First-principles data

wurtzite-type AlN with zinc substituted on 16.7% and hafnium on 16.7% of the cation sites, (0001) film, ε_xx = ε_yy = -3%, single SQS cell (Al32Zn8Hf8N48) by r2SCAN+rVV10 -> mean Bader charge on Al atoms 2.50 e, mean Bader charge on Zn atoms 1.09 e, mean Bader charge on Hf atoms 2.30 e, mean Bader charge on N atoms -2.23 e
wurtzite AlN with Mg on 25% of the cation sites and Ta on 12.5% of the cation sites, (0001) film at -3% biaxial strain, one quasi-random Al30Mg12Ta6N48 cell by r2SCAN+rVV10 -> mean Bader charge on Al atoms 2.50 e, mean Bader charge on Ta atoms 2.49 e, mean Bader charge on Mg atoms 1.69 e, mean Bader charge on N atoms -2.29 e